DFT results

When an O vacancy near the interface of monoclinic HfO2(001) on amorphous SiO2 (0.5 Å into the monoclinic HfO2 from interface 2, at a site bonded to 2 Hf + 1 Si) is calculated with HISS (remark: one site in one model; the same calculation in HSE06 missed its lab check), the defect effective U parameter centered on charge state -1 is 0.61 eV.

When perovskite SrTiO3 with 4 Sr replaced by La and 4 Ti by Sc in a supercell of 8 formula units (one SQS realization, zero-stress geometry, s.g. P1) is calculated with DD-PBE0 on r2SCAN+rVV10 geometries (remark: not checked against measurements), the theoretical energy band gap is 4.23 eV.

When an F atom (bonded to Al, and to Cu of the surface; one of 2 alike) of intact adsorbed AlF3 on pristine Cu(111) (surface coverage 1.14 nm⁻²) is calculated with PBEsol ΔSCF on r2SCAN+rVV10 geometries (remark: its lab check passed, but had no case like this), the F 1s BE (vs. EF, one-point calibration to experiment) is 684.20 eV.

We ran r2SCAN ΔSCF on r2SCAN+rVV10 geometries on a C atom (bonded to 2 C and N) of intact adsorbed aniline on clean α-Al2O3(0001) (surface coverage 0.73 nm⁻²) (remark: not checked against measurements) and found that its C 1s XPS chemical shift with respect to aniline in the gas phase (C bonded to N and 2 C) is 0.62 eV, its initial-state part of the C 1s shift (relative to C bonded to N and 2 C in gaseous aniline) is 1.74 eV and its final-state (screening) part of the C 1s shift (relative to C bonded to N and 2 C in gaseous aniline) is -1.12 eV.

When a Ga atom (with a share of the trapped electrons; neighbours O at 1.85, 1.92 and 1.96 Å; nearest metal In at 2.76 Å; 1.69 Å from the defect) at an O vacancy (charge 0; the missing O was bonded to 1 In, 1 Ga and 2 Zn; nearest metals Ga at 1.7 Å, In at 1.8 Å, Zn at 2.5 Å, Zn at 2.6 Å and Ga at 3.4 Å) in a-InGaZnO4 model prepared by cooling at 270 K/ps is calculated with LAK on r2SCAN geometries (remark: such values missed their lab check; a learned potential made the glass), the ⁷¹Ga quadrupolar coupling constant C_Q is -21.0 MHz and the asymmetry ηQ of the quadrupole coupling tensor is 0.83.

When the MoSi2(112) surface reaction MoCl5* → MoCl4* + Cl* (tetragonal structure, Si-terminated slab, 16.9 at./nm² of preadsorbed Si) (1.24 nm² of surface per periodic cell) is calculated with rev-vdW-DF2 (remark: this method missed its lab check on clean surfaces' barriers; the layer has a lower arrangement that the search missed; the surface itself rearranges; counts from the reactant's rearranged layer; the top may be too high, as its layer is in a higher form than the reactant's), the ETS − E(gas-phase reactant) is -2.64 eV and the change in apparent activation energy relative to the clean surface, both measured from the gas phase is 0.76 eV.

We ran DFT-r2SCAN on a nearest-neighbor F_O–Va_O pair in argutite (germania) (at the global minimum of its migration energy profile) (remark: the pair may not be bound; a rival form or path lies close; not checked against measurements) and found that its relaxation volume in charge state +3 with the Fermi level at the valence band maximum is 6.2 Å^3 and its ΔV_rel (q = +3, EF = EC) is 30.9 Å^3.

We ran ωB97X-D3(BJ) on gaseous InOBr⁻ (doublet, anion of: bromooxoindium) and found that its In–O interatomic distance is 1.947 Å, its In–Br interatomic distance is 2.670 Å and its angle subtended at In by Br and O is 119 °.

We ran ωB97M-V//ωB97X-D3(BJ) on the gas-phase oxidative addition Ir(CH2CHCH2)(CO)3 + SiH2Cl2 → Ir(CH2CHCH2)(SiH2Cl)Cl(CO)3 and found that its ratio of the Eckart tunneling-corrected to the uncorrected rate constant for the highest TS at 100 °C is 1, its ratio of the Eckart tunneling-corrected to the uncorrected rate constant for the highest TS at 200 °C is 1, its ratio of the Eckart tunneling-corrected to the uncorrected rate constant for the highest TS at 300 °C is 1 and its ratio of the Eckart tunneling-corrected to the uncorrected rate constant for the highest TS at 400 °C is 1.

When CsCl-type RhAl(110) with 15.9 O atoms per nm², deposited at random and annealed (mean of 2 samples, 100 Å² surface cell) is calculated with DFT-r2SCAN, the mean Al-O bond length between added atoms and substrate is 1.78 Å and the mean Rh-O bond length between added atoms and substrate is 2.17 Å.

When CO adlayer on the Si-terminated CoSi2 (111) facet (1.12 nm² of surface per periodic cell) is calculated with rev-vdW-DF2, the WF at 12.6 per nm² is 5.56 eV and the q_Bader per adsorbate (average, 12.6 nm⁻²) is -0.49 e.

We ran DFT-r2SCAN on TiNiSi-type LaPdSn (r2SCAN-optimized geometry with lattice parameters b < a < c) and found that its G/A (ballistic) across (001) is 0.301 ×10¹⁵ S/m², its G/A (ballistic) across (100) is 0.321 ×10¹⁵ S/m², its G/A (ballistic) across (010) is 0.450 ×10¹⁵ S/m², its G/A (ballistic) across (110) is 0.412 ×10¹⁵ S/m², its G/A (ballistic) across (101) is 0.326 ×10¹⁵ S/m² and its G/A (ballistic) across (011) is 0.426 ×10¹⁵ S/m².

When Ti at the coincidence interface of Ir(111) with Ti-terminated TiN(111) (most stable site, one solute atom per 1.02 nm², matched at 16:13 surface cells, rotated by 13.9°, TiN strained by 0.8% and 0.8%) is calculated with DFT-r2SCAN (remark: an idealized interface, with no sites tried inside the TiN), the d_min(Ti-Ir) at the Ti solute is 2.69 Å, the Q_Bader(Ti solute) is 1.61 e, the on-site moment of the Ti solute by Hirshfeld population analysis is 0.00 μ_B and the Voronoi volume of the Ti solute is 14.2 Å^3.

When a free-standing 0.55 nm diameter [10-10] nanowire of osmium (Os) (space group #194) (periodic cell containing 8 atoms) is calculated with DFT-r2SCAN, the proportion of bulk bonds up to 3.21 Å long missing from the unrelaxed as-cut structure is 46 % and the fraction of undercoordinated atoms in the ideal bulk-cut structure is 100 %.

When the gas-phase ion-pair formation e⁻ + EtC≡CEt → CH3CH2CC⁻ + C2H5⁺ + e⁻ (parent molecule: 3-hexyne) is calculated with ωB97M-V//ωB97X-D3(BJ) (remark: not checked against measurements), the Eth (thermochemical, 0 K) is 10.46 eV.

We ran ωB97M-V//ωB97X-D3(BJ) on gaseous WMe3 (name: trimethyltungsten) (remark: the doublet is spin-contaminated, so the true gap may differ much) and found that its electronic spin-state splitting E_doublet − E_quartet is 0.50 eV.

We ran RPBE ΔSCF on r2SCAN+rVV10 geometries on a C atom (bonded to H and 2 C, and to 2 Ru of the surface; one of 2 alike) of intact adsorbed RuCp2 on pristine Ru(0001) (surface coverage 0.99 nm⁻²) (remark: its lab check passed, but had no case like this; partly dissociated, with a bond stretched by over 18%; at best metastable, as a reacted form is lower) and found that its C 1s BE (vs. EF, one-point calibration to experiment) is 284.62 eV.

We ran ωB97X-D3(BJ) on the transition state for the gas-phase silylation reaction TiCl4 + SiH2Cl2 → Ti(SiHCl2)Cl3 + HCl (singlet-state reaction) and found that its absolute value of the imaginary frequency is 478 1/cm, its length of the additional Ti-H bond between the two reactants is 2.01 Å, its Mayer bond order for the additional inter-reactant Ti-H bond is 0.15, its length of the additional Cl-Si bond between the two reactants is 2.87 Å, its Mayer bond order for the additional inter-reactant Cl-Si bond is 0.13 and its total Hirshfeld charge of the reactant 1 fragment is -0.03 e.

We ran DFT-PBEsol on the band of the torsion of NH2 bonded to N (mixed with the skeletal bend at Mo bonded to four F and two N; one mode per cell) at the reacting site after the step N-MoF5* + N2H4 → N-MoF4(NHNH2)* + HF (earlier: MoF6 binds at N-H and loses F as HF; one surface proton had also moved) on β-Si3N4(0001) with surface densities of 6.0 nm⁻² for NH2 and 6.0 nm⁻² for NH (cell covering 1.5 square nanometres) (remark: not checked against measurements; the product may have lower forms; less sure, as it couples to atoms that were held) and found that its IR intensity per cell from the dynamic dipole normal to the surface is 0.5 km/mol.

When the reaction CH3C(C)(CH2)NH2* → CH3C(CH2)NH2* + C* on Co(0001) is calculated with r2SCAN+rVV10//rev-vdW-DF2 (remark: not checked against measurements), the energy change of the surface reaction, each species adsorbed on its own is 0.23 eV.

We ran DFT (LDA) on ZrO2:Lu (Pca2₁, 12.5% cation-site substitution, 3.12% of O sites vacant for charge balance) (fully relaxed, one Zr28Lu4O62 special quasirandom structure (SQS), single-domain, x_1 along the long axis and x_3 along P, with P referenced to fluorite) (remark: not checked against measurements; the polar phase is strongly distorted; functionals disagree widely; the atoms moved further after the cell was relaxed, which leaves some stress) and found that its 33 component of the piezoelectric stress tensor e is 1.19 C/m².

When the gas-phase dissociative ionization e⁻ + RuMe4 → RuMe3⁺ + CH3 + 2 e⁻ is calculated with B2GP-PLYP-D3(BJ)//ωB97X-D3(BJ) (remark: not checked against measurements), the Eth (thermochemical, 0 K) is 10.03 eV.

We ran transition-state theory on optB88-vdW//r2SCAN+rVV10 on trimethoxy(propyl)silane adsorbed on bare Pt(111) surface (cell footprint 1.07 nm²) (remark: not checked against measurements; its electronic state is in doubt) and found that its Arrhenius Ea for molecular desorption at 250 °C is 1.21 eV, its log10 of the first-order rate constant for molecular desorption in s⁻¹ at 150 °C is 5.3, its log10 of the first-order rate constant for molecular desorption in s⁻¹ at 250 °C is 8.0, its log10 of the first-order rate constant for molecular desorption in s⁻¹ at 350 °C is 9.9 and its log10 of the first-order rate constant for molecular desorption in s⁻¹ at 450 °C is 11.2.

We ran harmonic transition-state theory on optB88-vdW//rev-vdW-DF2 on dissociation of adsorbed W((CH3)3CN) into W* and (CH3)3CN* on W(110) (remark: the same calculation in rev-vdW-DF2 missed its lab check on barriers; a bond is so stretched that an adsorbate may be little more than its pieces; a ligand is bound by another atom than usual; the saddle has no imaginary mode on a rigid slab; the path may not begin at the reactant's pose) and found that its log10 of the forward rate coefficient in s⁻¹ at 200 °C is 4.2, its log10 of the forward rate coefficient in s⁻¹ at 300 °C is 5.7 and its log10 of the forward rate coefficient in s⁻¹ at 400 °C is 6.6.

We ran transition-state theory on rev-vdW-DF2//r2SCAN+rVV10 on the reaction Ta(NMe2)5 → Ta(NMe2)4* + NMe2* (with one of the surface's OH pulled off it and onto the Ta, so that the unit has no bond to the surface; Ta(NMe2)5 = pentakis(dimethylamido)tantalum) on amorphous HfO2 with 6.7 OH per nm² (1.19 nm² cell, gas at 10 Pa) (remark: this method missed its lab check on sticking probabilities; a lower, reacted state exists; one patch of a glass that a learned potential made; with estimated vibrations) and found that its log10 of the rate constant from the adsorbed state in s⁻¹ at 250 °C is 1.2.

We ran DFT-r2SCAN on an O atom (bonded to 1 Ga and 3 Zn; 3.54 Å from the defect) at an O vacancy holding one H (charge -1; as H on metal; the missing O was bonded to 1 In and 2 Ga; nearest metals Ga at 1.8 Å, Ga at 2.0 Å, Ga at 2.8 Å, In at 3.0 Å and Zn at 3.3 Å) in amorphous mixed oxide of indium, gallium and zinc in the atomic proportions 1:3:2 (remark: such values missed their lab check; a learned potential made the glass; metals trap two of the electrons, and in HSE06 such forms are almost never as stable as charge +1; includes a lasting rearrangement of the glass) and found that its ¹⁷O C_Q is 2.95 MHz and its asymmetry ηQ of the quadrupole coupling tensor is 0.52.

When the gas-phase reaction Fe(hfac)2 + H2O → Fe(OH)(hfac) + Hhfac (hfac: hexafluoroacetylacetonato) is calculated with ωB97M(2)//PBE0-D3(BJ) (remark: not checked against measurements), the ΔH_298K for the reaction is 119.6 kJ/mol.

When substitutional O_N in the a-SiO2-based stack between TiN(001) electrodes, O excess 1.7 nm⁻² (in the interfacial atomic layer of the electrode at interface 1, 5 Ti nearest neighbours, areal density 8.6×10¹³ cm⁻²) is calculated with DFT-PBEsol (remark: one site in one model), the charge state of the O atom by Bader charge partitioning is -1.34 e.

When one Ti atom on free-standing pristine monolayer 1T-PtS2 (at the transition state for passing through) is calculated with r2SCAN+rVV10, the out-of-plane distance from the centre plane of the sheet is 1.20 Å, the QB(Ti) is 1.68 e, the μ_Ti (Hirshfeld) is 0.03 μ_B, the net spin magnetization is 0 μ_B, the nearest-neighbour Ti–S distance is 2.27 Å and the nearest-neighbour Ti–Pt distance is 2.46 Å.

When a free-standing (001) film of 6 cation layers cut from polar orthorhombic (Pca21) ZrO2 (polar axis c, with 2 × (O added as a peroxide) on each face per 27 Å² cell, faces named by its polarization as cut) is calculated with r2SCAN+rVV10 (remark: not checked against measurements; the film left that phase as it relaxed, and what it became depends on the search; rough, as the bare film leaves this phase), the ΔE per O added as peroxide (from bare film + O2, ΔE < 0 favourable) is 0.087 eV.

When SiBr3CH3 on Si-terminated tetragonal WSi2(112) is calculated with optB88-vdW//rev-vdW-DF2 (remark: the same calculation in rev-vdW-DF2 missed its lab check), the adsorption energy ΔE_ads (exothermic negative) is -0.64 eV and the E_form using CH4, SiH4, HBr and H2 gases as references is -2.96 eV.

We ran B2GP-PLYP-D3(BJ)//ωB97X-D3(BJ) on gaseous Mo(CO)(CNMe) (name: carbonyl(methyl isocyanide)molybdenum) (remark: not checked against measurements; a ground state's spin is unsure; spin-contaminated) and found that its adiabatic electron affinity (AEA) is 1.12 eV.